DFT results

With DFT (r2SCAN), we obtain for VS (Cmcm, no. 63) (absolute temperature 300 K) an ω at 50% κph accumulation of 95 cm⁻¹ and an ω at 90% κph accumulation of 191 cm⁻¹.
Calculations on KGdPdO₃ (C2/m, no. 12) (absolute temperature 300 K) with DFT (r2SCAN) yield an ω at 50% κph accumulation of 51 cm⁻¹ and an ω at 90% κph accumulation of 197 cm⁻¹.